First-principles data

We ran r2SCAN+rVV10 on a single Cl atom on freestanding 1L h-BN with one V_B defect (where it comes down on the surface) and found that its size of the largest atomic moment that opposes the main one (in its PAW sphere) is 0.60 μB and its size of the largest atomic moment (in its PAW sphere) is 0.60 μB.
We ran r2SCAN+rVV10 on a single Br atom on freestanding 1L h-BN with one V_B defect (where it comes down on the surface) and found that its size of the largest atomic moment that opposes the main one (in its PAW sphere) is 0.60 μB and its size of the largest atomic moment (in its PAW sphere) is 0.60 μB.